Compound & Symmetry & System & Method & Remark & Result \\
\hline
Ru-Pt compound RuPt$_3$ & P4/mmm, tetragonal & (110) face, 5.8 Å film & r²SCAN & doubtful & density of states within about 0.2 eV of the Fermi level 1.160 states/eV per atom \\
Y-Ag-Zn compound Y$_3$AgZn$_2$ & P4/mmm, tetragonal & (101) face, 10.1 Å film & HSE06 & - & density of states within about 0.2 eV of the Fermi level 0.717 states/eV per atom \\
Si$_4$C & R-3m, rhombohedral & (11-20) face, 3.5 Å film & HSE06 & doubtful & density of states within about 0.2 eV of the Fermi level 0.165 states/eV per atom \\
Ru-Cu-Al compound Ru$_4$CuAl$_5$ & P4/mmm, tetragonal & (110) face, 8.5 Å film & r²SCAN & - & density of states within about 0.2 eV of the Fermi level 0.630 states/eV per atom \\
FeCoNi & Pnma & (001) surface, 14.9 Å film & HSE06 & - & density of states within about 0.2 eV of the Fermi level 0.261 states/eV per atom; spin polarisation near the Fermi level -24.01 %; largest spin moment on one atom 3.410 μB \\
Y-Pt-Au compound Y$_5$PtAu$_4$ & P4/mmm, tetragonal & (101) face, 6.9 Å film & r²SCAN & - & density of states within about 0.2 eV of the Fermi level 0.629 states/eV per atom \\
YNiGe2 & Cmcm & (001) surface, 4.1 Å film & r²SCAN & - & density of states within about 0.2 eV of the Fermi level 0.803 states/eV per atom \\
Rh-Pt-Al compound Rh$_3$PtAl$_4$ & P4/mmm, tetragonal & (110) face, 10.4 Å film & rMS-RPBEl & - & density of states within about 0.2 eV of the Fermi level 0.380 states/eV per atom \\